crystal & theory & remark & E_b (neutral pair from neutral constituents, positive = bound) [eV] \\
\hline
V_S–Zn_Sn defect complex in free-standing 1L 1T-SnS2 & r2SCAN+rVV10 & not checked against measurements & 2.30 \\
two adjacent substitutional C atoms on Se sites within the same Se layer of suspended single-layer 2H-WSe2 & rev-vdW-DF2 & not checked against measurements & 0.03 \\